Computed values

PtCu3 (Fmmm)
functional: MACE-MPA-0 (machine-learned potential)
modulus of rigidity (Hill average): 52.63 GPa
Young's modulus E in the Hill approximation: 141.9 GPa
elastic stiffness coefficient c11: 189.3 GPa
elastic stiffness coefficient c12: 137.5 GPa
elastic stiffness coefficient c13: 137.7 GPa
elastic stiffness coefficient c33: 196.2 GPa

Ti₂Mo₃ (R-3m)
functional: LDA
N(E) within ~0.2 eV of EF: 0.993 states/eV per atom

SrCaMnSe3 (Cmcm), Fe substituting for Mn, 1 in 6
functional: HSE06
remark: not the ground state; doubtful: it includes the strain energy of another functional's geometry
ΔE_sub: 0.69 eV

HfOsAs (P31m), neutral missing Os atom, 27-atom cell
functional: optB88-vdW
N(E) within ~0.4 eV of EF: 0.422 states/eV per atom

Sn6Ge9Si (Cm), neutral Ge vacancy (site 9 of 9), 32-atom cell
functional: TPSS
N(E) within ~0.4 eV of EF: 0.232 states/eV per atom

Y₂ZnAl (Amm2), neutral missing Zn atom, 24-atom cell, from the pure elements
functional: PET-MAD-S 1.6 (machine-learned potential)
defect formation enthalpy ΔHf: 1.58 eV

Ti₅Co₄Al (P4/mmm), (110) face, 8.1 Å film
functional: EAM (force field)
surface energy per unit area: 1.58 J/m2

Hg2ZnTe3 (I-4m2), (100) surface, 6.7 Å film
functional: r2SCAN
E_vac − E_CBM: 3.95 eV

HgMnO₃ (R-3), neutral H in an interstitial position, 30-atom cell
functional: r2SCAN
largest atomic shift in the host crystal: 0.635 angstrom

HfVSe₄ (P2₁/m), freestanding sheet, 2 layers
functional: r²SCAN+D3(BJ)
cleavage energy Ecl: 0.40 J/m2

MoMnCo₆ (Amm2)
functional: PBEsol
remark: doubtful: the cells may be in different spin or electronic states, so their differences needn't come from the stated change
mean atomic volume: 10.7 Å³/atom

NiAu₅Cu₆ (Cmmm), (010) face, 5.8 Å film
functional: r²SCAN+rVV10
remark: doubtful
N(E) within ~0.2 eV of EF: 0.369 states/eV per atom

La₂Pt₄Al₃Si (P-4m2), substitutional Pd impurity at the Pt site (site 1 of 3), 1 in 16
functional: HSE06
ΔE_sub: 0.40 eV

Sc₄CuSeS₂ (P2/m)
functional: r2SCAN
mean atomic volume: 18.7 Å³/atom

VHfTaC3 (I4mm), (110) surface, 4.4 Å film
functional: PBEsol
workfunction: 3.44 eV

BaRuPtO₆ (P312), (11-20) face, 10.5 Å film
functional: r2SCAN
surface energy per unit area: 0.89 J/m2

Sc₃SiN, (100) slab, about 9 Å thick (on the ordered crystal's own axes), with Ga for the outermost Sc
functional: PBEsol
workfunction: 4.03 eV

InGa₃Se₃S (Pm), freestanding sheet, 2 layers
functional: rVV10
theoretical direct gap Eg,dir: 1.087 eV

Fe₂Zr₃Si₄ (C2/m), substitutional Ti impurity at the Zr site (13-fold site), 1 in 9
functional: r2SCAN
N(E) within ~0.4 eV of EF: 0.524 states/eV per atom

Nb3V8Al (P3m1), Ti substituting for V (site 2 of 4), 1 in 24
functional: r2SCAN
cell parameter a: 5.008 angstrom
unit-cell edge length c: 8.248 angstrom
mean dopant–neighbour distance over the 6 closest atoms: 2.580 angstrom
ΔV_atom/V_atom: 0.613 %

NaCrSe₂ (P-3m1)
functional: WC
largest atomic spin magnetic moment: 2.816 μ_B
observed: NaCrSe2 (R-3m): ordered moment = 2.36 μB (for Cr, powder neutron diffraction)

RuNi₃Si₄ (R3), neutral missing Si atom (next to 5 Ni, 2 Ru and 6 Si), 32-atom cell
functional: PBEsol
N(E) within ~0.4 eV of EF: 0.303 states/eV per atom

NbW2Mo (Immm), (010) surface, 6.7 Å film
functional: HSE06
workfunction: 4.78 eV

LaSc₅Zn₄ (P4/mmm), (110) face, 7.0 Å film
functional: MACE-MPA-0 (machine-learned potential)
surface energy per unit area: 1.11 J/m2

ordered BaMg₀.₇₅Cd₀.₂₅ (Im-3m)
functional: BEEF-vdW
bulk modulus K: 17 GPa

Mo₂Rh₂Pt₅ (C2/m), (001) face, 15.6 Å film
functional: r2SCAN
N(E) within ~0.2 eV of EF: 1.050 states/eV per atom

CaIn₃Bi₂ (C2/c), (001) face, 13.2 Å film
functional: HSE06
workfunction: 3.96 eV

half-Heusler NbCoGe, (110) face, 10.0 Å film
functional: r²SCAN+rVV10
E_vac − E_CBM: 4.26 eV

PdTl₂F₆ (Fm-3m), (110) face, 6.0 Å film
functional: HSE06
theoretical direct gap Eg,dir: 3.919 eV

Sc₈FeCu₂ (C2/m), (110) face, 4.5 Å film
functional: r2SCAN
average distance from each atom to its closest neighbor: 2.479 angstrom
film thickness measured between the outermost atomic centers: 3.763 angstrom
shortest interatomic distance d_min: 2.370 angstrom

Ca₂Rh₃Pt (R-3m), substitutional Ni impurity at the Rh site, 1 in 12
functional: PBEsol+DMFT
maximum dynamically screened moment of a d shell in the paramagnetic state: 0.241 μ_B
maximum instantaneous local moment of a d shell: 1.164 μ_B

HfNb₂VN₄ (P3m1), neutral missing Nb atom (site 1 of 2), 32-atom cell
functional: LAK
N(E) within ~0.4 eV of EF: 0.342 states/eV per atom